r²SCAN gives an O vacancy holding one H (charge 0; as H on metal; the missing O was bonded to 1 In, 2 Ga and 1 Zn; nearest metals Ga at 1.8 Å, In at 2.5 Å, Ga at 2.6 Å, Zn at 2.6 Å and Zn at 3.3 Å) in InGaZnO4 (amorphous, low density, 5.53 g/cm³) (remark: not checked against measurements; a learned potential made the glass; it may ionize in a larger cell; this form is never the stable one in HSE06) a standard deviation of the complete electron paramagnetic resonance line shape from hyperfine coupling to indium, gallium and hydrogen nuclei of 455.7 mT, a residual In, Ga and H hyperfine-induced ESR width without the dominant nucleus (SD of the full spectrum about its centre) of 11.5 mT and a spin PR (fraction of the ~170-atom supercell) of 0.036.